DFT results

GW (G0W0 from r2SCAN) predicts that Cd substituting for La in monoclinic LaTaO4 [P21/c] (1 in 4) has a calculated largest energy gap near the Fermi level of 3.402 eV and a calculated energy gap between occupied and unoccupied states of 1.716 eV.
HSEsol predicts that Ag2CdSnSSe3 [No. 8] has a calculated largest energy gap near the Fermi level of 0.695 eV and a calculated energy gap between occupied and unoccupied states of 0.695 eV.